| Formula | Symmetry | Functional | Energy of formation [eV per atom] |
|---|---|---|---|
| bismuth niobium oxide (Bi5Nb3O15) | Pnc2, #30 | HSE06+D3 | -1.93 |
| PmSe | Fm-3m | r²SCAN+rVV10 | -2.13 |